Computed values

## amorphous InGaZnO4 cooled from the melt at 270 K/ps, O atom (bonded to 1 In and 2 Ga at 1.84 to 2.21 Å), defect-free, melt-quenched sample 3
r²SCAN results
remark: such values missed their lab check; a learned potential made the glass
C_Q (e²qQ/h) of ¹⁷O: 6.70 MHz
quadrupole asymmetry parameter η: 0.32